Calculated properties

RbTlO₂ in R-3m, no. 166 by G0W0 with the Bethe-Salpeter equation (from r2SCAN) (remark: estimated for the indirect exciton, with the direct one at 2.03 eV) => theoretical optical gap by G0W0 and the Bethe-Salpeter equation 1.91 eV